Computed values

Compound & Space group & System & Functional & d$_{min}$(Ar-N) [Å] & d$_{min}$(Ar-Zr) [Å] & d(Ar–V_N) with the vacancy at the nearest ideal N site [Å] \\
\hline
zirconium(III) nitride & Fm$\bar{3}$m & interstitial Ar diffusion, in its equilibrium configuration Ar kicks out a host N and occupies its site, at the rate-limiting transition state for 3D diffusion, Ar coordinated by 4 N and 6 Zr, host N displaced off-lattice & r²SCAN & 2.40 & 2.45 & 0.34 \\